Computed values

Task: estimate the rev-vdW-DF2 result for Hacac adsorbed on Mo(321) (Hacac: acetylacetone (enol)).
Answer: zero-point energy change on adsorption 0 eV, net Bader charge on the adsorbate -0.93 e, work function change on adsorption (one adsorbate per 1.11 nm²) -0.65 eV and highest harmonic wavenumber of the adsorbate 3555 cm-1

Task: estimate the rev-vdW-DF2 result for SiH₂F₂ surface species on a Mo₃Si(110) slab with silicon termination.
Answer: zero-point energy change on adsorption 0 eV, net Bader charge on the adsorbate -0.49 e, work function change on adsorption (one adsorbate per 1.35 nm²) 0.42 eV and highest harmonic wavenumber of the adsorbate 1574 cm-1

Task: estimate the rev-vdW-DF2 result for Al/Ir-terminated IrAl(110) with adsorbed AlH₂F (remark: a bond is so stretched that an adsorbate may be little more than its pieces).
Answer: zero-point energy change on adsorption 0.05 eV, net Bader charge on the adsorbate 0.87 e, work function change on adsorption (one adsorbate per 1.02 nm²) 0.11 eV and highest harmonic wavenumber of the adsorbate 1934 cm-1

Task: estimate the rev-vdW-DF2 result for surface-bound MoO₂ on (001)-oriented, Mo/N-terminated beta-phase Mo₂N.
Answer: zero-point energy change on adsorption 0.05 eV, net Bader charge on the adsorbate -1.00 e, work function change on adsorption (one adsorbate per 1.08 nm²) 0.39 eV and highest harmonic wavenumber of the adsorbate 703 cm-1

Task: estimate the rev-vdW-DF2 result for Si₂H₆ surface species on a CoSi₂(111) slab with silicon termination (remark: an adsorbed state has a lower form, perhaps behind a barrier).
Answer: zero-point energy change on adsorption 0.02 eV, net Bader charge on the adsorbate -0.04 e, work function change on adsorption (one adsorbate per 1.12 nm²) -0.03 eV and highest harmonic wavenumber of the adsorbate 2152 cm-1

Q: What does rev-vdW-DF2 give for Al/Rh-terminated RhAl(110) with adsorbed H₂O?
A: The zero-point energy change on adsorption is 0.07 eV, the net Bader charge on the adsorbate is -0.10 e, the work function change on adsorption (one adsorbate per 1.01 nm²) is -0.57 eV and the highest harmonic wavenumber of the adsorbate is 3581 cm-1.

Q: What does rev-vdW-DF2 give for Ni(PF₃)₄ surface species on a NiSi₂(111) slab with silicon termination?
A: The zero-point energy change on adsorption is 0.01 eV, the net Bader charge on the adsorbate is -0.10 e, the work function change on adsorption (one adsorbate per 1.54 nm²) is -0.03 eV and the highest harmonic wavenumber of the adsorbate is 895 cm-1.

Q: What does rev-vdW-DF2 give for SiI4 adsorbed on Si-terminated TiSi(210) (axes b < c < a) (remark: an adsorbate has partly split; some starts fell apart, so it may be short-lived)?
A: The zero-point energy change on adsorption is -0.02 eV, the net Bader charge on the adsorbate is -1.23 e, the work function change on adsorption (one adsorbate per 0.97 nm²) is 0.19 eV and the highest harmonic wavenumber of the adsorbate is 254 cm-1.

Q: What does rev-vdW-DF2 give for surface-bound MoOI on silicon-terminated tetragonal MoSi₂(112)?
A: The zero-point energy change on adsorption is 0.05 eV, the net Bader charge on the adsorbate is -0.92 e, the work function change on adsorption (one adsorbate per 1.24 nm²) is 0.34 eV and the highest harmonic wavenumber of the adsorbate is 601 cm-1.

Q: What does rev-vdW-DF2 give for Al(hfac)Cl2 adsorbed on Al-terminated θ-CuAl2(001) (hfac: hexafluoroacetylacetonate)?
A: The zero-point energy change on adsorption is -0.05 eV, the net Bader charge on the adsorbate is -1.90 e, the work function change on adsorption (one adsorbate per 1.83 nm²) is 0.55 eV and the highest harmonic wavenumber of the adsorbate is 3084 cm-1.

Q: What does rev-vdW-DF2 give for cyclo[CH2CH2CH2CH2CH2] adsorbed on Al-terminated Al3Ti(110)?
A: The zero-point energy change on adsorption is 0 eV, the net Bader charge on the adsorbate is -0.09 e, the work function change on adsorption (one adsorbate per 1.4 nm²) is -0.12 eV and the highest harmonic wavenumber of the adsorbate is 2994 cm-1.

Q: What does rev-vdW-DF2 give for CH₃CCH adsorbed on the Ru(0001) surface?
A: The zero-point energy change on adsorption is 0.02 eV, the net Bader charge on the adsorbate is -0.61 e, the work function change on adsorption (one adsorbate per 1.02 nm²) is -0.59 eV and the highest harmonic wavenumber of the adsorbate is 3008 cm-1.

Task: estimate the rev-vdW-DF2 result for HCl adsorbed at the (011) face of IrSi with Si termination (axis convention b < a < c).
Answer: zero-point energy change on adsorption 0.02 eV, net Bader charge on the adsorbate -0.10 e, work function change on adsorption (one adsorbate per 1.57 nm²) 0.25 eV and highest harmonic wavenumber of the adsorbate 2231 cm-1

Q: What does rev-vdW-DF2 give for H₂ surface species on a TaSi₂(101̄2) slab with silicon termination?
A: The zero-point energy change on adsorption is 0.03 eV, the net Bader charge on the adsorbate is -0.01 e, the work function change on adsorption (one adsorbate per 1.53 nm²) is 0.00 eV and the highest harmonic wavenumber of the adsorbate is 4264 cm-1.

Q: What does rev-vdW-DF2 give for Hacac(ads) on Rh(111) (Hacac: acetylacetone (enol))?
A: The zero-point energy change on adsorption is -0.01 eV, the net Bader charge on the adsorbate is -0.40 e, the work function change on adsorption (one adsorbate per 1.01 nm²) is -0.85 eV and the highest harmonic wavenumber of the adsorbate is 3035 cm-1.

Q: What does rev-vdW-DF2 give for SiCl₄ surface species on a NbSi₂(101̄2) slab with silicon termination?
A: The zero-point energy change on adsorption is 0.02 eV, the net Bader charge on the adsorbate is -0.05 e, the work function change on adsorption (one adsorbate per 1.53 nm²) is -0.09 eV and the highest harmonic wavenumber of the adsorbate is 594 cm-1.